First-principles data

With DFT (PBE), we obtain for the NiPtSn2Zr2(11-20) surface (R3m, no. 160) (4.4-Å-thick slab) a mean distance to the nearest neighbour of 2.552 Å, a distance between the film's outermost nuclei of 2.626 Å and a shortest distance between two atoms of 2.401 Å.